Computed values

At the ωB97X-D3(BJ) level, the transition state of the gas-phase protolysis Ni(CH2CHCH2)Cp + CH3C(O)OH → Ni(CH3C(O)O)Cp + CH3CHCH2 (reaction in the triplet state) shows a Ni···C separation in the bond undergoing cleavage of 2.12 angstrom, a Mayer bond order of the breaking Ni–C bond of 1.19, a H···O separation in the bond undergoing cleavage of 1.21 angstrom, a Mayer bond order of the breaking H–O bond of 0.49, a Ni-O distance (forming bond) of 2.06 angstrom and a MBO(Ni···O) for the bond being formed of 0.42.
At the ωB97X-D3(BJ) level, the transition state of the gas-phase protolysis Ni(CH2CHCH2)Cp + H2O2 → Ni(OOH)Cp + CH3CHCH2 (on the S = 0 spin surface) shows a Ni···C separation in the bond undergoing cleavage of 2.02 angstrom, a Mayer bond order of the breaking Ni–C bond of 0.98, a H···O separation in the bond undergoing cleavage of 1.21 angstrom, a Mayer bond order of the breaking H–O bond of 0.43, a Ni-O distance (forming bond) of 1.89 angstrom and a MBO(Ni···O) for the bond being formed of 0.55.
According to ωB97X-D3(BJ), an intermediate of the gas-phase ligand exchange Ni(CH2CHCH2)Cp + SiH2I2 → NiCpI + SiH2ICH2CHCH2 (spin singlet, Ni-C retained and Ni-I formed, other reacting bonds absent) has a d(Ni–C) for the bond broken by the reaction of 1.97 angstrom, a MBO(Ni–C) for the bond broken during the reaction of 0.93, a d(Si–I) for the bond broken by the reaction of 2.94 angstrom, a MBO(Si–I) for the bond broken during the reaction of 0.26, a distance between the Ni and I atoms that become bonded in the reaction of 2.45 angstrom and a Mayer bond order (MBO) of the Ni–I bond created during the reaction of 0.91.
According to ωB97X-D3(BJ), the product complex of the gas-phase protolysis NiCp(NO) + HI → NiI(NO) + CpH (total electron spin 0) (remark: spin-contaminated) has a d(Ni–C) for the bond broken by the reaction of 2.09 angstrom, a MBO(Ni–C) for the bond broken during the reaction of 1.02, a d(H–I) for the bond broken by the reaction of 3.24 angstrom, a MBO(H–I) for the bond broken during the reaction of 0.00, a distance between the Ni and I atoms that become bonded in the reaction of 2.45 angstrom and a Mayer bond order (MBO) of the Ni–I bond created during the reaction of 0.88.